With LDA, we obtain for orthorhombic RhMn$_4$La$_2$B$_4$ in Fmmm, no. 69 a net magnetization of 0.5 μ_B/atom.
With LDA, we obtain for tetragonal NiPtCoRu$_3$ in P4mm, no. 99 a net magnetization of 0.2 μ_B/atom.
With PBE+U, we obtain for LiNi2Ga3O8 in Cm a net magnetization of 0.1 μ_B/atom.
Calculations on VPbO2 in R-3m (spins tetrahedral) with PBEsol yield a net magnetization of 0.0 μ_B/atom.
With SOGGA, we obtain for cubic MnMoVGe in F$\bar{4}$3m, no. 216 (remark: not the ground state) a net magnetization of 0.2 μ_B/atom.
With PBEsol, we obtain for rhombohedral Co$_2$Ru$_3$Si$_5$ in R$\bar{3}$m, no. 166 a net magnetization of 0.2 μ_B/atom.
With PBEsol, we obtain for tetragonal Ni$_3$PtFe$_2$Re$_4$ in P4mm, no. 99 (lattice parameters set to Mn$_4$Fe$_2$PtNi$_3$ values) a net magnetization of 0.4 μ_B/atom.
Calculations on tetragonal Co$_2$RhMgC in P4/mmm, no. 123 with LDA yield a net magnetization of 0.2 μ_B/atom.
Calculations on monoclinic Ni$_2$Co in C2/m, no. 12 (uniaxial [010] strain of -1%) with vdW-DF2 yield a net magnetization of 0.9 μ_B/atom.
With r2SCAN, we obtain for rutile MoO$_2$ (remark: doubtful: the cells may differ in a second way, such as a distortion that only some of them made, so their differences needn't come from the stated change) a net magnetization of 0.7 μ_B/atom.
Calculations on rock-salt CoO in Fm-3m with SOGGA (remark: not the ground state) yield a net magnetization of 1.3 μ_B/atom.
Calculations on GdMnRuGe2 in I-4m2 with SOGGA11 yield a net magnetization of 0.9 μ_B/atom.
With r2SCAN, we obtain for tetragonal PbAl$_4$Co$_5$ in P4/mmm, no. 123 (remark: doubtful) a net magnetization of 0.1 μ_B/atom.
With LDA, we obtain for monoclinic ReSnS$_4$ in C2/m, no. 12 (at a pressure of 2 GPa) a net magnetization of 0.0 μ_B/atom.
Calculations on tetragonal AlFeGe in I4mm, no. 107 with SCAN yield a net magnetization of 0.3 μ_B/atom.
With HSEsol, we obtain for TaCo2 in Fd-3m a net magnetization of 0.9 μ_B/atom.
Calculations on tetragonal Mn$_2$GeAl in P4/mmm, no. 123 with HSE06 yield a net magnetization of 1.5 μ_B/atom.
With HSE06, we obtain for rhombohedral RhMgF$_6$ in R$\bar{3}$, no. 148 a net magnetization of 0.1 μ_B/atom.
With r2SCAN, we obtain for orthorhombic BiTl$_2$IrO$_8$ in Cmmm, no. 65 a net magnetization of 0.2 μ_B/atom.
With HSE06, we obtain for MnSn3O8 in R-3m (on the lattice of MnPt3O8) a net magnetization of 0.2 μ_B/atom.
Calculations on orthorhombic CuPd$_3$Fe in Cmcm, no. 63 with HISS (remark: doubtful: it relaxed to a cell whose proportions differ from the given one's by over 8%) yield a net magnetization of 0.8 μ_B/atom.
Calculations on tetragonal Mn$_2$VGe in P4/mmm, no. 123 ((100) in-plane biaxial strain of +2.4%, no out-of-plane cell relaxation) with LDA+SOC yield a net magnetization of 0.2 μ_B/atom.
With PBEsol, we obtain for orthorhombic Rh$_2$MnYLa in Pmmm, no. 47 a net magnetization of 0.7 μ_B/atom.
With r2SCAN, we obtain for SrNiO3 in Pm-3m (remark: doubtful) a net magnetization of 0.3 μ_B/atom.
Calculations on Co2Pt2Ni3 in C2/m (+2.4% uniaxial strain along [010]) with HSE06 (remark: doubtful: it relaxed to a cell whose proportions differ from the given one's by over 8%) yield a net magnetization of 1.1 μ_B/atom.
Calculations on monoclinic Au$_5$Mo in P2/m, no. 10 (biaxially strained by -1.6% in the (001) plane) with HSE06 yield a net magnetization of 0.0 μ_B/atom.
Calculations on monoclinic VPt$_2$TeSe$_5$ in Cm, no. 8 with HSE06 yield a net magnetization of 0.1 μ_B/atom.
Calculations on hexagonal In$_4$AuCo$_7$ in P$\bar{6}$m2, no. 187 with r2SCAN yield a net magnetization of 1.0 μ_B/atom.
With PBEsol, we obtain for orthorhombic Co$_5$W in Amm2, no. 38 a net magnetization of 0.8 μ_B/atom.
With AM05, we obtain for double perovskite barium manganese tungstate in Fm3̄m (remark: not the ground state) a net magnetization of 0.5 μ_B/atom.
Calculations on cubic AuFe$_4$Mo in F$\bar{4}$3m, no. 216 (biaxially strained by +2% in the (001) plane) with r2SCAN (remark: doubtful) yield a net magnetization of 1.4 μ_B/atom.
Calculations on tetragonal Pt$_6$IrMn in I4/mmm, no. 139 with HSE06 yield a net magnetization of 0.0 μ_B/atom.